DFT results

Calculations on the gas-phase dissociative electron attachment e⁻ + TaCl2Br3 → TaClBr3⁻ + Cl with B2GP-PLYP-D3(BJ)//ωB97X-D3(BJ) (remark: not checked against measurements) yield a thermodynamic threshold (T = 0 K) of 1.75 eV.

Calculations on the electron-induced dipolar dissociation of gaseous In(O2CH)2 into In(O2CH)⁺ and O2CH⁻ with CCSD(T)//ωB97X-D3(BJ) (remark: not checked against measurements) yield a thermodynamic threshold (T = 0 K) of 7.85 eV.

Calculations on the gas-phase dissociative electron attachment e⁻ + imidazole → C3H3N2 (SMILES C1=CN=C[N]1) + H⁻ with CCSD(T)//ωB97X-D3(BJ) (remark: not checked against measurements) yield a thermodynamic threshold (T = 0 K) of 3.35 eV.

Calculations on the gas-phase dissociative ionization e⁻ + TaCl5(NHMe2) → TaCl4(NHMe2)⁺ + Cl + 2 e⁻ with r2SCAN-D4//ωB97X-D3(BJ) (remark: not checked against measurements) yield a thermodynamic threshold (T = 0 K) of 10.25 eV.

With CCSD(T)//ωB97X-D3(BJ), we obtain for the gas-phase ion-pair formation e⁻ + HfEtCl3 → HfCl3⁻ + C2H5⁺ + e⁻ (remark: not checked against measurements) a thermodynamic threshold (T = 0 K) of 9.80 eV.

With r2SCAN-D4//ωB97X-D3(BJ), we obtain for the gas-phase ion-pair formation e⁻ + P(iPr)Cl2 → PCl2⁻ + iPr⁺ + e⁻ (remark: not checked against measurements) a thermodynamic threshold (T = 0 K) of 8.48 eV.

Calculations on the gas-phase ion-pair formation e⁻ + RuFCl3 → RuFCl2⁺ + Cl⁻ + e⁻ with CCSD(T)//ωB97X-D3(BJ) (remark: not checked against measurements; some of this molecule's thresholds have a large triples correction; a ground state's spin is unsure) yield a thermodynamic threshold (T = 0 K) of 8.59 eV.

Calculations on the gas-phase dissociative ionization e⁻ + Nb(NMe2) → Nb + NMe2⁺ + 2 e⁻ with CCSD(T)//ωB97X-D3(BJ) (remark: not checked against measurements; a ground state's spin is unsure; the ion is taken intact, though it has a lower isomer) yield a thermodynamic threshold (T = 0 K) of 12.51 eV.

Calculations on the gas-phase ion-pair formation e⁻ + GaCl3(NCMe) → GaCl2(NCMe)⁺ + Cl⁻ + e⁻ (NCMe: acetonitrile) with ωB97M-V//ωB97X-D3(BJ) (remark: not checked against measurements) yield a thermodynamic threshold (T = 0 K) of 7.15 eV.

Calculations on electron-induced heterolytic cleavage of an isolated S2F2 molecule into SF⁺ and SF⁻ ions (parent molecule: disulfur difluoride) with B2GP-PLYP-D3(BJ)//ωB97X-D3(BJ) (remark: not checked against measurements) yield a thermodynamic threshold (T = 0 K) of 11.10 eV.

With ωB97M-V//ωB97X-D3(BJ), we obtain for the gas-phase ion-pair formation e⁻ + InH(OtBu) → InH⁻ + OtBu⁺ (rearranged) + e⁻ (remark: not checked against measurements) a thermodynamic threshold (T = 0 K) of 7.47 eV.

With CCSD(T)//ωB97X-D3(BJ), we obtain for the gas-phase dissociative ionization e⁻ + ZrOI → ZrI⁺ + O + 2 e⁻ (remark: not checked against measurements; some of this molecule's thresholds have a large triples correction) a thermodynamic threshold (T = 0 K) of 14.45 eV.